DFT results

According to PBEsol with spin–orbit coupling, PdTa2S6 (C2/m, no. 12) has a maximum phonon energy of 48 meV. At the PBEsol with spin–orbit coupling level, WTa3 (Immm, no. 71) shows a maximum phonon energy of 24 meV. According to DFT (r2SCAN), TaW3 (P4/mmm) has a maximum phonon energy of 27 meV. According to DFT (r2SCAN), α-ThSi2-type LaSi2 has a maximum phonon energy of 52 meV. According to DFT (r2SCAN), Al2Zn2Pr (I4/mmm, no. 139) has a maximum phonon energy of 36 meV. At the DFT (r2SCAN) level, InCu4Ca (F-43m, no. 216) shows a maximum phonon energy of 31 meV. According to DFT (r2SCAN), high-temperature Ir2LaSi2 has a maximum phonon energy of 51 meV. At the DFT (r2SCAN) level, MAX-phase AlTi2N shows a maximum phonon energy of 77 meV.